boron nitride/BiClTe vdW heterojunction
functional: HSE06 with r2SCAN's spin-orbit shift
calculated energy gap of the bottom layer: 1.54 eV
calculated energy gap of the top layer: 5.65 eV

MoTeS on Mo0.75W0.25Te2
functional: r2SCAN+rVV10
binding energy between the layers: 18.0 meV/Å²
interlayer separation: 3.56 Å
interface dipole barrier: 0.216 eV

trigonal silica(01-11) covered by cubic tin telluride (100)
functional: r2SCAN+rVV10
smallest cross-interface atomic separation: 2.03 Å

cubic hafnium nitride (100) covered by rutile iridium oxide (110)
functional: r2SCAN+rVV10
work of separation W_sep: 4.53 J/m²
smallest cross-interface atomic separation: 2.10 Å
Φ(film) − Φ(substrate): 3.90 eV

pyroxene-type BiGaO3(001) with a hexagonal Nb4AlC3(0001) overlayer
functional: r2SCAN+rVV10 with HSE06 band edges
remark: this method failed a lab check: a barrier's change between two metals on one substrate
Schottky barrier to the conduction band: 0.803 eV
Schottky barrier to the valence band: 2.14 eV

R-3m KTbS2(10-14) on F-43m SiGe(110)
functional: r2SCAN+rVV10
work of separation W_sep: 0.691 J/m²
smallest cross-interface atomic separation: 2.26 Å
potential step due to the interface dipole: -1.78 eV

BiGa0.75Sc0.25O3/La0.5Y0.5ScO3 heterostructure, (001) orientation, at the in-plane lattice constant of KNbO3
functional: a dielectric-dependent hybrid + spin-orbit coupling
barrier height for holes going from the first layer to the second layer: 1.07 eV
calculated energy gap of the first layer: 3.12 eV
calculated energy gap of the second layer: 6.31 eV

cubic zirconium oxysulfide (110) covered by orthorhombic bismuth sulfide (100)
functional: r2SCAN+rVV10
work of separation W_sep: 0.545 J/m²
smallest cross-interface atomic separation: 2.64 Å
potential step due to the interface dipole: -0.477 eV